Computed values

Li<sub>2</sub>Tm<sub>3</sub>PS<sub>4</sub> in P3m1, No. 156 | Boltzmann equation in r2SCAN | share of the lattice thermal conductivity that is tunnelling between modes at 300 K by the Boltzmann equation in r2SCAN: 5 % | mean lattice thermal conductivity at 300 K by the Boltzmann equation in r2SCAN: 3.39 W/(m K) | ratio of the lattice thermal conductivity in r2SCAN at 300 K in the best direction to that in the worst: 6.5 | lattice thermal conductivity in r2SCAN at 300 K in the worst direction: 0.72 W/(m K) | mean width of the phonons, as a share of their frequency, in r2SCAN at 300 K: 4.7 %
CaZnNCl in Cmcm, No. 63, temperature: 300 | Boltzmann equation in PET-MAD, on a structure that the potential relaxed and DFT didn't | share of the lattice thermal conductivity that is tunnelling between modes at 300 K by the Boltzmann equation in a learned potential: 2 % | share of the heat-carrying phonons' scattering that is by four-phonon collisions at 300 K by the Boltzmann equation in a learned potential: 11 % | free path beyond which half of the heat is carried at 300 K by the Boltzmann equation in a learned potential: 32.7 nm
Nb2O5 in Pbam | HSE06, of the electrons alone, at long wavelengths | birefringence: 0.388 | refractive index: 2.371 [measured: Nb2O5 (B, C2/c): refractive index = 2.64 (at 632.8 nm)]
rocksalt YS in Fm-3m, No. 225 | r2SCAN | net moment: 0.00 μB per atom
Na2BaPb in Pmmn | r2SCAN | density: 4.40 g/cm³ | energy above competing phases: -15 meV/atom | cohesive energy: 2.17 eV/atom | states at Fermi level: 0.03 per eV per atom
Ca2Ga2O5 in Ima2 | r2SCAN | energy of formation: -2.63 eV per atom
AgIn in R-3m | r2SCAN | energy of formation: 0.01 eV per atom
EuYbSnCl<sub>6</sub> in P-6, No. 174 | r2SCAN+rVV10 (remark: the magnetic order is undecided) | largest atomic moment: 6.87 μB | magnetisation: 0.39 T | lead of parallel spins over the best other order: 0.0 meV per magnetic atom
RhBO<sub>3</sub> in R-3c, No. 167 | r2SCAN, of the electrons alone | refractive index: 2.628 | birefringence: 0.130
LaMgPd in P-62m, No. 189 | PBEsol | phonon-limited resistivity at 300 K along the best direction: 43.87 μΩ cm | ratio of the highest to the lowest resistivity by direction: 1.59 | phonon-limited resistivity at 77 K by Ziman's formula: 11.98 μΩ cm | rise of the phonon-limited resistivity with temperature at 300 K: 0.346 % per K | Drude lifetime of the electrons at 300 K: 9.3 fs | plasma energy in PBEsol: 3.00 eV
PaRe2 in I41/amd | r2SCAN | density: 17.93 g/cm³ | energy above competing phases: 10 meV/atom | cohesive energy: 7.34 eV/atom | states at Fermi level: 1.09 per eV per atom
LiIrSn<sub>4</sub> in I4/mcm, No. 140 | r2SCAN | energy of formation: -0.28 eV per atom
InOBr in Pmmn, No. 59 | r2SCAN+rVV10 | hole mass in the heaviest direction: 5.11 mₑ | holes' distance to the next band at their edge: 0.13 eV | electrons' least distance to the next band, among the states near their edge: 2.47 eV | holes' least distance to the next band, among the states near their edge: 0.00 eV | mean electron mass within the layers: 0.28 mₑ
half-Heusler ZrCoSb | r2SCAN | volume: 18.6 Å³ per atom
Na<sub>2</sub>SnF<sub>6</sub> in Fddd, No. 70 | r2SCAN, of the electrons alone, at long wavelengths | birefringence: 0.006 | refractive index: 1.351
Ga<sub>2</sub>TeS<sub>2</sub> in I4<sub>1</sub>md, No. 109 | r2SCAN+rVV10 | hole mass in the heaviest direction: 2.72 mₑ | holes' distance to the next band at their edge: 0.61 eV | electrons' least distance to the next band, among the states near their edge: 0.81 eV | holes' least distance to the next band, among the states near their edge: 0.00 eV
CsAlBr<sub>4</sub> in Pnma, No. 62 | r2SCAN+rVV10 | net moment: 0.00 μB per atom
CuSi<sub>2</sub>P<sub>3</sub> in Cc, No. 9 | r2SCAN+rVV10 | mean electron mass: 0.37 electron masses
NaSrSbI<sub>2</sub> in P4/nmm, No. 129 | r2SCAN+rVV10 | density: 4.83 g/cm³ | energy above competing phases: 15 meV/atom | cohesive energy: 3.17 eV/atom | states at Fermi level: 0.09 per eV per atom
Li<sub>5</sub>Cd in P-62m, No. 189 | r2SCAN | volume: 19.0 Å³ per atom
PtBe<sub>4</sub>Al in F-43m, No. 216 | r2SCAN | calculated band gap: 0.00 eV
IrAsTe in Pmn2<sub>1</sub>, No. 31 | HSE06 | calculated least direct gap: 1.87 eV
MgMn<sub>2</sub>Bi<sub>2</sub> in P-3m1, No. 164 | r2SCAN | largest atomic moment: 4.32 μB | magnetisation: 0.00 T | lead of parallel spins over the best other order: -194 meV per magnetic atom
Nb6PdPt in Pm-3 | r2SCAN+rVV10 | energy of formation: -0.31 eV per atom